Calculated properties

Crystal	Space group	Functional	ε_∞ (r2SCAN)	measured
BiInHf2O8	P2	r2SCAN	4.89	-
Zn4Mg4TeS7	F-43m	r2SCAN	4.82	-
zinc gallium titanium nitride ZnGaTiN3	Cc	r2SCAN	6.60	-
normal spinel Mg2SnO4	Fd-3m	r2SCAN	3.51	-
CuLi7Te2O10	P-1	r2SCAN	3.80	-
LiB13C2	Imma	r2SCAN	6.70	-
Zn8TeSe2S5	P1	r2SCAN	5.95	-
beta-tridymite SiO2	P6_3/mmc	r2SCAN	2.01	SiO2 (phase not stated): electronic permittivity 2.3 (square of refractive index)
weberite-type TaY3O7	C222_1	r2SCAN	4.19	-
yttrium bismuth hafnium oxide YBiHf2O8	P1	r2SCAN	4.95	-
Al5Zn4Mg6Na5S20	I-4	r2SCAN	4.04	-
barium yttrium tantalum oxide Ba2YTaO6	I4/m	r2SCAN	4.26	-
Li4TeO5	I4/m	r2SCAN	3.31	-
Al4Zn4CdMg3Na4S16	I-4	r2SCAN	4.24	-